First-principles data

Task: estimate the PET-OMAD-S (machine-learned potential) result for In3As2Sb (No. 119).
Answer: atomic volume 30.3 Å³/atom

Task: estimate the SevenNet-l3i5 (machine-learned potential) result for ordered Sn0.5Ge0.5O2 (No. 65).
Answer: atomic volume 11.2 Å³/atom

Task: estimate the PET-OMat-S (machine-learned potential) result for NiCo2Ge2 (No. 156).
Answer: atomic volume 13.0 Å³/atom

Q: What does DFT-PBE give for SrCuO2 (Cmcm)?
A: The atomic volume is 14.7 Å³/atom.

Task: estimate the PET-OMAD-S+D3(BJ) (machine-learned potential) result for ordered Hf0.25Zr0.75Se2 (No. 164).
Answer: atomic volume 22.6 Å³/atom

Task: estimate the DFT-PBEsol result for Ga2Al3P2As3 (No. 160).
Answer: atomic volume 21.8 Å³/atom

Task: estimate the rev-vdW-DF2 result for In4TeSeS2 (No. 8).
Answer: atomic volume 30.1 Å³/atom

Task: estimate the DFT-PBEsol result for Pt6NiPdSi8 (Pm).
Answer: atomic volume 14.5 Å³/atom

Task: estimate the PET-OMAD-S (machine-learned potential) result for TiPdSi2 (No. 26).
Answer: atomic volume 14.5 Å³/atom

Task: estimate the MACE-MPA-0 (machine-learned potential) result for EuInCdSb2 (P3m1).
Answer: atomic volume 31.7 Å³/atom

Q: What does DFT-PBEsol give for InAlPAs (No. 25)?
A: The atomic volume is 24.0 Å³/atom.

Q: What does PET-MAD-S 1.6 (machine-learned potential) give for TaNbN2 (Imm2)?
A: The atomic volume is 10.8 Å³/atom.